Simulation summary

According to DFT (r2SCAN), Y2Ru2Ir3B4 (yttrium ruthenium iridium boride) [Fmmm, no. 69] has a bulk modulus of 220 GPa.